Simulation summary

## KI2 [I4/mmm]
r2SCAN+rVV10 results
hole mass (in the ab plane): 3.8 m_e
hole mass (along c): 0.28 m_e

## K2PI5 [I4mm]
r2SCAN+rVV10 results
hole mass (in the ab plane): 1.4 m_e
hole mass (along c): 5.0 m_e

## MgAlH5 [C2221]
DFT (r2SCAN) results
hole mass (along c): 0.93 m_e
hole mass (along a): 0.94 m_e
hole mass (along b): 1.9 m_e

## Ba4BiAsCl2 [P2/m]
r2SCAN+rVV10 results
hole mass (along b): 0.38 m_e
hole mass (along [101]): 2.7 m_e